Calculated properties

r²SCAN gives ScPd12Bi3 (space group P4/mmm) an avg. Im ε_inter for λ from 800 to 2500 nm of 40.

r²SCAN gives Hf2CrIn (space group P4/mmm) an avg. Im ε_inter for λ from 800 to 2500 nm of 20.

r²SCAN predicts that SrHgAl (space group Imm2) has an avg. Im ε_inter for λ from 800 to 2500 nm of 28.

r²SCAN gives CuCo2Se4 (space group C2/m) an avg. Im ε_inter for λ from 800 to 2500 nm of 23.

r²SCAN gives ErCoGa5 (space group P4/mmm) an avg. Im ε_inter for λ from 800 to 2500 nm of 29.

r²SCAN predicts that YIr2Ga2 (space group I4/mmm) has an avg. Im ε_inter for λ from 800 to 2500 nm of 19.

r²SCAN predicts that Hf2Ni2Ga (space group Cmmm) has an avg. Im ε_inter for λ from 800 to 2500 nm of 36.

r²SCAN gives InHf5S8 (space group C2/m) an avg. Im ε_inter for λ from 800 to 2500 nm of 18.

r²SCAN gives YPt3Ga3 (space group R-3) an avg. Im ε_inter for λ from 800 to 2500 nm of 26.

r²SCAN predicts that Sc6SiP2Se3 (space group C2/m) has an avg. Im ε_inter for λ from 800 to 2500 nm of 4.4.

r²SCAN predicts that Ag6AuBi (space group P4/mmm) has an avg. Im ε_inter for λ from 800 to 2500 nm of 43.

r²SCAN gives HfTa2Si (space group Cmcm) an avg. Im ε_inter for λ from 800 to 2500 nm of 36.

r2SCAN+rVV10 gives Pd3TiSe4 (space group P-43m) an avg. Im ε_inter for λ from 800 to 2500 nm of 23.

r²SCAN predicts that Zr4GaAl (space group P4/mcc) has an avg. Im ε_inter for λ from 800 to 2500 nm of 32.

r²SCAN predicts that ScFeIr (space group Imma) has an avg. Im ε_inter for λ from 800 to 2500 nm of 39.

r²SCAN predicts that Sc10Ge6C (space group P-31m) has an avg. Im ε_inter for λ from 800 to 2500 nm of 23.

r²SCAN gives V4CrRu3 (space group Pmmm) an avg. Im ε_inter for λ from 800 to 2500 nm of 36.

r²SCAN predicts that Ba2Pt4AuAs3 (space group P-4m2) has an avg. Im ε_inter for λ from 800 to 2500 nm of 22.

r2SCAN+rVV10 predicts that La5Sb2AsN (space group P4/mmm) has an avg. Im ε_inter for λ from 800 to 2500 nm of 12.

r²SCAN predicts that DyPtSn (space group P-62m) has an avg. Im ε_inter for λ from 800 to 2500 nm of 16.

r²SCAN predicts that Pd4Cu3Ag (space group P4/mmm) has an avg. Im ε_inter for λ from 800 to 2500 nm of 25.

r²SCAN predicts that La2PtCuGe4 (space group Amm2) has an avg. Im ε_inter for λ from 800 to 2500 nm of 41.

r²SCAN predicts that V2MoRh (space group P4/mmm) has an avg. Im ε_inter for λ from 800 to 2500 nm of 67.

r²SCAN gives Ti2FeAl (space group P4/mmm) an avg. Im ε_inter for λ from 800 to 2500 nm of 32.

r²SCAN gives TiV2C3 (space group C2/m) an avg. Im ε_inter for λ from 800 to 2500 nm of 21.

r²SCAN gives Co2MnSi (space group P4/mmm) an avg. Im ε_inter for λ from 800 to 2500 nm of 22.

r²SCAN predicts that SrLaAuSi3 (space group Fmmm) has an avg. Im ε_inter for λ from 800 to 2500 nm of 14.

r²SCAN predicts that Ti2VSi6 (space group C222) has an avg. Im ε_inter for λ from 800 to 2500 nm of 26.

r²SCAN predicts that Pd15CuBi4 (space group P4/mmm) has an avg. Im ε_inter for λ from 800 to 2500 nm of 50.

r²SCAN predicts that Nb7Rh (space group R-3m) has an avg. Im ε_inter for λ from 800 to 2500 nm of 60.

r²SCAN predicts that ZrVB2 (space group Amm2) has an avg. Im ε_inter for λ from 800 to 2500 nm of 33.

r²SCAN gives Ta6CoAs2 (space group P-62m) an avg. Im ε_inter for λ from 800 to 2500 nm of 48.